Calculated properties

formula  system  theory  minimum bond distance r_min(Ru–Ru) [Å]  maximum bond distance r_max(Ru–Ru) [Å]  Ru–O bond length to the adsorbate [Å]
(0001) face of ruthenium with 25% of its hcp hollows filled by oxygen in a 2×2 superstructure  surface Ru atom (bonded to 9 Ru, and to O of the adsorbate; 1.2 Å below the adsorbate-free surface's top heavy atom) beside intact adsorbed EtCOOH, adsorption density 0.99 nm⁻²  r2SCAN+rVV10  2.57  2.72  2.12